As2K2Pt [Cmcm], on the lattice of K2PtP2 by hybrid DFT (HSE06) (remark: without LO-TO splitting) -> highest zone-center phonon 301 cm-1
AlCu [Pm-3m], +2.4% biaxial strain in the (001) plane by DFT (PBEsol) (remark: without LO-TO splitting) -> highest zone-center phonon 256 cm-1